shorted metal-ferroelectric-metal structure of Pca2_1 Hf0.5Zr0.5O2(111) with Ru(0001) as top and bottom electrodes, 6 cation planes thick, ordered alloy, hcp Ru strained to fit the film, single domain, polarization counted from cubic fluorite, with Ga in place of all the outermost cations and 1/2 O removed for each outermost cation at its top interface, polarized away from the top interface | RPBE on r²SCAN+rVV10 geometries (remark: not checked against measurements) | out-of-plane electric field in the film (negative when opposite to the polarization): -1.2 MV/cm
tetragonal P4mm PbZr0.5Ti0.5O3(001) slab between two Ir-terminated IrAl(001) contacts held at the same potential, 17 cation planes thick, ending in (Zr,Ti)O2, ordered alloy, CsCl-type IrAl strained to fit the film, abrupt single-domain model | RPBE on r²SCAN+rVV10 geometries (remark: not checked against measurements; the electrode is strained by up to 5.7%; sensitive to the k-mesh; carriers spilled into the film in r2SCAN+rVV10, so barriers and fields reflect a pinned band edge, not the interface) | out-of-plane electric field in the film (negative when opposite to the polarization): -3.6 MV/cm
(0001)-oriented wurtzite ZnO between short-circuited hafnium-terminated HfN(111) electrodes, thickness 8 cation planes, NaCl-type HfN strained to the film, monodomain | RPBE on r²SCAN+rVV10 geometries (remark: not checked against measurements; an interface reacted; sensitive to the k-mesh; a band edge is near the Fermi level in r2SCAN+rVV10, so carriers may spill into the film) | out-of-plane electric field in the film (negative when opposite to the polarization): -1.0 MV/cm
(0001)-oriented wurtzite Al0.67Sc0.33N between short-circuited titanium-terminated TiN(111) electrodes, film 8 cation planes thick, ordered alloy, zigzag chains of the rarer cation, NaCl-structure TiN coherently strained to the film, abrupt single-domain model, W-substituted first metal plane of the top electrode, P toward the top interface | LDA on r²SCAN+rVV10 geometries (remark: not checked against measurements; the electrode is strained by up to 5.6%; an electrode reconstructed) | out-of-plane electric field in the film (negative when opposite to the polarization): 3.7 MV/cm
WZ Ga0.67Sc0.33N(0001) between B-terminated TiB2(0001) plates with no voltage across them, 8-cation-plane film, minority cations ordered in zigzag chains, AlB2-prototype TiB2 strained to the film's in-plane lattice, single domain | PBEsol on r²SCAN+rVV10 geometries (remark: not checked against measurements; the electrode is strained by up to 5.3%; an electrode reconstructed; an interface reacted) | out-of-plane electric field in the film (negative when opposite to the polarization): 4.7 MV/cm
a shorted capacitor of wurtzite ZnO (0001) between V-ended VN(111) electrodes, 8 cation planes thick, rock-salt VN strained to fit the film, single domain | PBEsol on r²SCAN+rVV10 geometries (remark: not checked against measurements; an electrode reconstructed; an interface reacted; carriers spilled into the film in r2SCAN+rVV10, so barriers and fields reflect a pinned band edge, not the interface) | out-of-plane electric field in the film (negative when opposite to the polarization): 5.3 MV/cm
(0001)-oriented wurtzite AlN between short-circuited titanium-terminated TiN(111) electrodes, 8 cation planes thick, rock-salt TiN strained to fit the film, abrupt single-domain model, with 2/3 N added for each outermost cation at its top interface, polarized toward the top interface | PBEsol on r²SCAN+rVV10 geometries (remark: not checked against measurements) | out-of-plane electric field in the film (negative when opposite to the polarization): 4.4 MV/cm
shorted metal-ferroelectric-metal structure of Pca2_1 Hf0.5Zr0.5O2(001) with Mo(110) as top and bottom electrodes, 8 cation planes thick, ordered alloy, bcc Mo strained to fit the film, abrupt single-domain model, polarization counted from cubic fluorite, with Hf in place of all the outermost cations at its top interface, polarized toward the top interface | LDA on r²SCAN+rVV10 geometries (remark: not checked against measurements) | out-of-plane electric field in the film (negative when opposite to the polarization): -0.2 MV/cm
shorted metal-ferroelectric-metal structure of Pca2_1 Hf0.5Zr0.5O2(001) with W(110) as top and bottom electrodes, single-domain ordered alloy film of 8 cation planes, atomically sharp contacts to bcc tungsten strained to match it, P with respect to cubic fluorite, 1/2 additional fluorine per outermost cation at the upper contact, polarized toward that contact | RPBE on r²SCAN+rVV10 geometries (remark: not checked against measurements) | out-of-plane electric field in the film (negative when opposite to the polarization): 3.0 MV/cm
shorted wurtzite-Al0.67Sc0.33N (0001) capacitor with Mo(110) as the lower and Al(111) as the upper electrode, 8 cation planes thick, ordered alloy with zigzag chains of the rarer cation, bcc Mo and fcc Al strained to fit the film, abrupt single-domain model, polarized toward the top interface | LDA on r²SCAN+rVV10 geometries (remark: not checked against measurements) | out-of-plane electric field in the film (negative when opposite to the polarization): 0.1 MV/cm
tetragonal P4mm PbTiO3(001) slab between two Ni-terminated NiAl(001) contacts held at the same potential, 16 cation planes thick, TiO2 bottom and PbO top terminations, NiAl electrodes in the CsCl structure coherently strained to the film, atomically sharp monodomain model, downward polarization (away from the top interface) | r²SCAN+rVV10 (remark: not checked against measurements; carriers spilled into the film in r2SCAN+rVV10, so barriers and fields reflect a pinned band edge, not the interface) | out-of-plane electric field in the film (negative when opposite to the polarization): -4.5 MV/cm
shorted metal-ferroelectric-metal structure of Pca2_1 Hf0.5Zr0.5O2(001) with Al(110) as top and bottom electrodes, 8 cation layers thick, ordered alloy, fcc Al strained to match the film, abrupt interfaces, single domain, polarization relative to cubic fluorite | PBEsol on r²SCAN+rVV10 geometries (remark: not checked against measurements; the electrode is strained by up to 6.9%; an electrode reconstructed) | out-of-plane electric field in the film (negative when opposite to the polarization): 2.2 MV/cm